DFT results

* PbGe2F6 (C2/m, No. 12), (010) surface, 13.9 Å thick film: HISS+SOC electron affinity 2.21 eV
* inverse Heusler Fe2CoGe, Sc dopant on a Fe site (next to 4 Fe and 4 Ge), sublattice concentration 1/16: PET-OMat-S (machine-learned potential) substitution energy 0.65 eV
* Ir4Cu (I4/m, No. 87), (101) surface, 6.4 Å thick film: HSE06 density of states within about 0.2 eV of the Fermi level 0.667 states/eV per atom
* Rb2ThPbS4 (P2/m): rev-vdW-DF2 calculated widest gap near the Fermi level 1.932 eV, calculated gap between filled and empty levels 1.932 eV
* CsCl-type CaPd (Pm-3m, No. 221), (110) surface, 14.7 Å thick film: HISS calculated band gap 0.00 eV
* Pb2CdI6 (P-31m): PET-OMAD-S+D3(BJ) (machine-learned potential) elastic constant C44 8.55 GPa, Poisson's ratio (Hill average) 0.320
* Au5Ag2Zn5 (C2/m, No. 12), neutral vacant Au site (next to 2 Ag, 3 Au and 7 Zn), periodic cell with 36 atoms: HSE06 density of states within about 0.4 eV of the Fermi level 0.248 states/eV per atom
* ordered LaSe0.8S0.2 (I4/mmm, No. 139), (100) surface, 6.3 Å thick film: HSE06 (remark: doubtful) density of states within about 0.2 eV of the Fermi level 0.404 states/eV per atom
* PtTa2Te5Se (Cm, No. 8): HSE06 calculated band gap 0.00 eV
* InGa4NAs4 (R3m, No. 160), neutral vacant Ga site (site 1 of 4), periodic cell with 40 atoms: LDA (remark: doubtful) net spin moment of the cell 0.062 μB, largest spin moment on one atom 0.018 μB
* Te4O9 (R-3), Sb substituting for Te (6-fold site), 1 in 8: r2SCAN+D3(BJ) largest spin moment on one atom 0.063 μB
* Li8N2Te (I41md), P substituting for Te, 1 in 4: HSE06 calculated widest gap near the Fermi level 3.233 eV, calculated gap between filled and empty levels 0.000 eV
* HfCrP (P-62m, No. 189), (10-10) surface, 11.4 Å thick film: PBEsol density of states within about 0.2 eV of the Fermi level 0.727 states/eV per atom, spin polarisation near the Fermi level -19.40 %, largest spin moment on one atom 1.824 μB
* CeNi2P2 (I4/mmm): HSE06 (remark: doubtful: the average over energy may be far from the value at the Fermi level itself, and can even change the other way) density of states within about 0.4 eV of the Fermi level 0.502 states/eV per atom
* MnAuCu6 (P-6m2), neutral Mn-on-Cu antisite (site 1 of 2), 24-atom cell: HISS (remark: not the ground state) density of states within about 0.4 eV of the Fermi level 0.237 states/eV per atom, spin polarisation near the Fermi level 0.36 %, net spin moment of the cell 18.71 μB, largest spin moment on one atom 4.510 μB
* Ti3Cu (Pm-3m, No. 221), Ta dopant on a Ti site, sublattice concentration 1/24: r²SCAN lattice constant a 3.966 Å, mean distance from the doped site to its 12 nearest neighbours 2.811 Å, change in volume per atom 0.218 %